transition-state theory on r²SCAN+rVV10 predicts that the reaction GeH3* → GeH2* + H* (decomposition of an adsorbed fragment; the group's H moves to a surface Ge atom that is three or more bonds from its site) at the two atoms of one dimer (Ge-GeH3 and Ge-H) on otherwise clean Ge(001)-2×1 with in-plane strain ε∥ = −1.5% (lateral cell area of 2.48 nm²) (remark: this method missed its lab check on barriers; a lower path may exist) has a log10 of the rate constant in s⁻¹ at 300 °C of 1.9, a log10 of the rate constant in s⁻¹ at 400 °C of 3.5 and a log10 of the rate constant in s⁻¹ at 500 °C of 4.7.

transition-state theory with Eckart tunneling on PBE0-D3(BJ)//ωB97X-D3(BJ) predicts that the protonolysis reaction SiHI2N(CH3)2(g) + HI(g) → SiI3N(CH3)2(g) + H2(g) (remark: the same calculation in ωB97M-V missed its lab check on rates) has a log10(k∞/cm³ molecule⁻¹ s⁻¹) at 100 °C of -31.9, a log10(k∞/cm³ molecule⁻¹ s⁻¹) at 200 °C of -28.1, a log10(k∞/cm³ molecule⁻¹ s⁻¹) at 300 °C of -25.6 and a log10(k∞/cm³ molecule⁻¹ s⁻¹) at 400 °C of -23.8.

r²SCAN predicts that an O atom (bonded to 1 In and 3 Zn; 3.76 Å from the defect) at an O vacancy (charge 0; the missing O was bonded to 1 In and 3 Zn; nearest metals Zn at 1.7 Å, Zn at 1.8 Å, In at 2.2 Å, Zn at 2.7 Å and In at 3.0 Å) in amorphous In-Zn oxide (In:Zn = 1:2) (remark: not checked against measurements; a learned potential made the glass; it may ionize in a larger cell; includes a lasting rearrangement of the glass; with the core hole its sign may differ) has an initial-state contribution to the O 1s binding energy shift from the average over O atoms in the defect-free film of 0.20 eV and an O 1s BE shift (initial state only, same atom, defective minus pristine) of -0.01 eV.

r²SCAN gives a Si dangling bond (backed by three O) near the interface of SiO2 on Si0.75Ge0.25(110) strained to Si (4.3 Å into the amorphous SiO2 from interface 2, total charge 0, reaction: Si-H + HCl → Si-Cl + H2) (remark: one path at one site in one model; not checked against measurements) an energy of the transition state with respect to a lone neutral passivated site and a free HCl molecule of 1.98 eV, an energy of the final configuration relative to an isolated uncharged passivated centre and one HCl molecule in vacuum of -0.53 eV and a reaction energy for infinitely separated reactants and products of -0.64 eV.

HSE06 predicts that bismuth incorporated on the silicon sublattice in Si2N2O (disilicon dinitride oxide) in Cmc21, orthorhombic (charge state -2, total spin 1/2, approximate point group C1) (remark: this charge is never the stable one) has a total net spin on bismuth atoms of 0.55 electrons, a total net spin on nitrogen atoms of 0.31 electrons, a total net spin on oxygen atoms of 0.10 electrons and a total net spin on silicon atoms of 0.05 electrons.

r²SCAN+rVV10 predicts that the band of the torsion of OH bonded to Si (one mode per cell) at the reacting site after the step O-H* + HfCp(NMe2)3 → O-Hf(NMe2)3* + CpH on Q³ α-cristobalite SiO2(101) surface (4.9 SiOH nm⁻²) (A_cell = 1.6 nm²) (remark: not checked against measurements; the product may have lower forms) has an out-of-plane IR intensity per cell of 17 km/mol.

ωB97M-V/SMD//B3LYP-D4 predicts that the aqueous oxidation of the Si-H bond of SiH2(GeH3)-H (a SiGe cluster model) by H2O2 with NH3 (3 additional explicit water molecules, 1 M preassociated etchant, stepwise oxidation) (remark: this method missed its lab check) has a Gibbs free energy of the reactant complex relative to the separated reactants at 25 °C of 26.3 kJ mol⁻¹, a Gibbs free energy of the first transition state (Si-O bond formation) relative to the separated reactants at 25 °C of 58.5 kJ mol⁻¹, a G_rel of the intermediate (adduct, 25 °C, separated reactants as reference) of 54.3 kJ mol⁻¹, a TS2 free energy at 25 °C referenced to infinitely separated reactants (H-O bond making, Si-H and O-O bond breaking) of 113.5 kJ mol⁻¹ and a Gibbs energy ΔG of the post-reactive complex relative to the reactants at infinite separation (25 °C) of -390.2 kJ mol⁻¹.

RPBE//rev-vdW-DF2 predicts that H2(ad) → 2 H(ad) on the hfac-precovered Ir(211) surface, 2.2 hfac per nm² (1.82 nm² cell, hfac: hexafluoroacetylacetonate) (remark: not checked against measurements; it may split as it lands) has a reaction energy E_rxn, non-interacting separate adsorbates of -0.85 eV.

PBEsol on rescaled r²SCAN geometries predicts that F trapped at a vacancy in Pd in Fm-3m (remark: not checked against measurements; run without spin, though r2SCAN would give the crystal moments) has a log10 of the vacancy concentration per host atom required to trap 50% of the F at 100 °C of -39.4, a log10 of the vacancy concentration per host atom required to trap 50% of the F at 400 °C of -22.8 and a log10 of the vacancy concentration per host atom required to trap 50% of the F at 800 °C of -15.1.

transition-state theory with Eckart tunneling on PW6B95-D3(BJ)//ωB97X-D3(BJ) gives the gas-phase protolysis Ir(CH2CHCHCH2)Cp + CH3OH → Ir(CH2CHCHCH2)(CH3O) + CpH (remark: the same calculation in ωB97M-V missed its lab check on rates) a log10(k∞/cm³ molecule⁻¹ s⁻¹) at 100 °C of -35.5, a log10(k∞/cm³ molecule⁻¹ s⁻¹) at 200 °C of -31.0, a log10(k∞/cm³ molecule⁻¹ s⁻¹) at 300 °C of -28.0 and a log10(k∞/cm³ molecule⁻¹ s⁻¹) at 400 °C of -25.9.

r²SCAN predicts that Ge on As's site at the B core of the 90° Shockley partial in BAs in F-43m (Burgers vector 1/6⟨112⟩, line along ⟨110⟩, glide plane (111), core structure: glide set, with the double-period reconstruction, one defect per 13.5 Å of line) (remark: not checked against measurements; includes the potential of a charged line, which depends on the cell) has a Fermi level above the bulk VBM at which the defect at the core changes between charge states 0 and -1 of 0.17 eV.

HSE06 ΔSCF on r²SCAN+rVV10 geometries predicts that an I atom (bonded to Si, and to Hf of the surface) of intact adsorbed SiI4 on hydroxylated monoclinic HfO2(-111) surface (2.3 terminal OH/nm², 2.3 bridging OH/nm²) (θ = 0.76 nm⁻²) (remark: not checked against measurements; partly dissociated, with a bond stretched by over 18%; at best metastable, as a reacted form is lower) has an I 3d5/2 BE shift (reference: I attached to Si in SiI4 vapor) of -1.69 eV.